DFT results

compound, space group, case, method, volume [Å³/atom]
In5GaP6, P3m1, -, PET-OMAD-S (machine-learned potential), 24.5
HfTi2Ga4, Immm, -, MACE-MPA-0 (machine-learned potential), 16.6
Cs2Li4Ac2BiSb3, Cm, -, PBEsol, 33.0
YSbS, P4/nmm, -, rev-vdW-DF2, 24.1
ordered WGe0.5Sn1.5, Cm, -, PET-OMAD-S (machine-learned potential), 18.1
ordered Cd0.75Zn0.25S, R-3m, at 12 GPa, r2SCAN, 17.3
ordered Ba3Si0.5Ge0.5O, I-42m, -3% uniaxial strain along [110], PET-OMat-S (machine-learned potential), 31.4
Ti3Ni3Ge2Si, Imm2, -, PBEsol, 14.4